Computed values

| Compound | Symmetry | Method | Result |
|---|---|---|---|
| MnTi2O6 | P21/c | r²SCAN | density 4.55 g/cm³; energy above competing phases 23 meV/atom; cohesive energy 6.16 eV/atom |
| CsScTe2 | P-3m1 | r2SCAN+rVV10 | density 5.04 g/cm³; cohesive energy 3.97 eV/atom |
| triclinic Na2PdPtCuAg | P-1, no. 2 | r²SCAN | density 8.15 g/cm³; energy above competing phases 21 meV/atom; cohesive energy 3.30 eV/atom; states at Fermi level 0.33 per eV per atom |
| rhombohedral Ti5Os4 | R-3, no. 148 | r²SCAN | density 12.46 g/cm³; energy above competing phases 7 meV/atom; cohesive energy 6.93 eV/atom; states at Fermi level 0.28 per eV per atom |
| cubic AcPdH3 | Pm-3m, no. 221 | r²SCAN | density 9.09 g/cm³; cohesive energy 3.44 eV/atom; states at Fermi level 0.183 per eV per atom |
| tetragonal BaLa2ZnSe5 | I4/mcm, no. 140 | r2SCAN+rVV10 | density 5.99 g/cm³; energy above competing phases 1 meV/atom; cohesive energy 4.91 eV/atom |
| hexagonal Be3BN3 | P63mc, no. 186 | r²SCAN | density 2.91 g/cm³; energy above competing phases 161 meV/atom; cohesive energy 5.67 eV/atom |
| rhombohedral NaLa12Sn2VO24 | R3, no. 146 | r²SCAN | density 5.86 g/cm³; energy above competing phases 70 meV/atom; cohesive energy 6.46 eV/atom |